First-principles data

formula, case, functional, remark, result
"HfO2 (polar orthorhombic, No. 29) doped with Sc and V on 9.38% and 9.38% of the cation sites respectively", "zero external stress, single Hf26Sc3V3O64 SQS cell, lowest-lying free (unconstrained) switching path found, 32-f.u. cell", r2SCAN+rVV10, -, volume per cation site (at the transition state) 33.15 Å³; theoretical band gap (at the transition state) 2.52 eV
polar orthorhombic (Pca21) Hf0.5Zr0.5O2, "(011) film at +2% biaxial strain, one quasi-random Hf16Zr16O64 cell, lowest unconstrained path found for polarization reversal in 32 formula units", r2SCAN+rVV10, -, volume per cation site (at the transition state) 34.04 Å³; theoretical band gap (at the transition state) 4.56 eV
wurtzite AlN co-doped with Zn (12.5% of cation sites) and W (4.17% of cation sites), "zero external stress, single Al40Zn6W2N48 SQS cell, concerted ferroelectric switching via layered hexagonal geometry", r2SCAN+rVV10, -, volume per cation site (at the transition state) 20.15 Å³; c/a ratio (at the transition state) 1.280; theoretical band gap (at the transition state) 0.41 eV
layered hexagonal (held flat) Zn0.67Mg0.33O with S on 8.33% of the anion sites, "stress-free, one quasi-random Zn32Mg16O44S4 cell", r2SCAN+rVV10, -, volume per cation site 23.47 Å³; c/a ratio 1.292
In-doped polar orthorhombic ZrO2 (Pca2₁) with In on 6.25% of cation sites and charge-compensating vacancies on 1.56% of O sites, "Zr30In2O63 SQS supercell, one configuration, matched to the polar phase's (001) plane at -2% biaxial strain, own lowest-energy orientation", r2SCAN+rVV10, -, volume per cation site 33.94 Å³; mean in-plane stress (positive if tensile) -1.3 GPa
La-doped polar orthorhombic Hf0.25Zr0.75O2 (Pca2₁) with La on 12.5% of cation sites and charge-compensating vacancies on 3.12% of O sites, "fully relaxed, one Zr21Hf7La4O62 SQS, uniform shift-across (SA) switching path through Pbcm, O passing through the cation planes", r2SCAN+rVV10, the polar phase is strongly distorted; includes an atom's hop to another site, volume per cation site (at the transition state) 34.64 Å³; theoretical band gap (at the transition state) 3.60 eV
wurtzite GaN co-doped with Mg (16.7% of cation sites) and Ti (16.7% of cation sites), "(0001) film, biaxial strain ε = +2%, one Ga32Mg8Ti8N48 quasirandom cell, lowest-lying unconstrained +P to −P path found, 48 f.u.", r2SCAN+rVV10, -, volume per cation site (at the transition state) 24.20 Å³; c/a ratio (at the transition state) 1.564; theoretical band gap (at the transition state) 1.95 eV
"wurtzite ZnO doped with Al (8.33% of cation sites), charge-compensated by cation vacancies (4.17% of cation sites)", "zero external stress, single Zn42Al4O48 SQS cell, lowest-lying free (unconstrained) switching path found, 48-f.u. cell", r2SCAN+rVV10, -, volume per cation site (at the transition state) 23.40 Å³; c/a ratio (at the transition state) 1.590; theoretical band gap (at the transition state) 1.25 eV
"(Ge, Ce)-codoped t-ZrO2 (P42/nmc) with dopants on 3.12% and 3.12% of cation sites, respectively", "0 GPa, Zr30GeCeO64 quasirandom supercell, single configuration", r2SCAN+rVV10, -, volume per cation site 33.68 Å³
wurtzite AlN co-doped with Ca (8.33% of cation sites) and Ti (8.33% of cation sites), "(0001) thin film, in-plane biaxial strain 0%, one Al40Ca4Ti4N48 quasirandom supercell, homogeneous ferroelectric switching along the path through the planar h-BN-like configuration", r2SCAN+rVV10, -, volume per cation site (at the transition state) 19.58 Å³; c/a ratio (at the transition state) 1.406; theoretical band gap (at the transition state) 1.29 eV
"ZrO2 (polar orthorhombic, No. 29) doped with Y and V on 6.25% and 6.25% of the cation sites respectively", "zero external stress, single Zr28Y2V2O64 SQS cell, lowest-lying free (unconstrained) switching path found, 32-f.u. cell", r2SCAN+rVV10, -, volume per cation site (at the transition state) 34.31 Å³; theoretical band gap (at the transition state) 2.49 eV
polar orthorhombic (Pca21) Hf0.5Zr0.5O2 with Al on 6.25% of the cation sites and Ta on 6.25% of the cation sites, "(001) film at -2% biaxial strain, one quasi-random Hf14Zr14Al2Ta2O64 cell, lowest unconstrained path found for polarization reversal in 32 formula units", r2SCAN+rVV10, -, volume per cation site (at the transition state) 32.23 Å³; theoretical band gap (at the transition state) 4.23 eV